| Compound | Symmetry | Theory | Cell volume per atom [Å³/atom] |
|---|---|---|---|
| Li₅AsO | F4̄3m | GGA-PBEsol | 15.0 |